Simulation summary

| formula | theory | remark | rate per path of hopping along the step's foot (25 °C) [s⁻¹] | rate per path of hopping along the step's foot (100 °C) [s⁻¹] | rate per path of hopping along the step's foot (250 °C) [s⁻¹] | rate per path of hopping along the step's foot (400 °C) [s⁻¹] |
|---|---|---|---|---|---|---|
| single Cu adatom at an A-type step on Cu(111) with Zn in every other edge site | transition-state theory on r2SCAN+rVV10 | this method missed its lab check on barriers; the added element's arrangement is assumed | 4e+06 | 6.3e+07 | 1.5e+09 | 8.6e+09 |
| a single Rh adatom at an A step (with a square microfacet), with Co in every second site of its edge, of Rh(111) | transition-state theory on r2SCAN+rVV10 with PBEsol's prefactor | this method missed its lab check on barriers; the added element's arrangement is assumed | 0.19 | 98 | 120000 | 6.4e+06 |